DFT results

Calculations on neutral Te on the W site (TeW) in ordered W₀.₅Mo₀.₅Te₂ in P6̄m2 (24-atom host supercell, chemical potentials taken from the elemental phases) with PET-OMat-S (machine-learned potential) (remark: doubtful: it includes the strain energy of another functional's geometry) yield an energy of formation of 3.01 eV.

Calculations on a neutral Sc vacancy in ScZnInO4 in R3m (28-atom cell, from the pure elements) with GGA-PBEsol yield an energy of formation of 12.31 eV.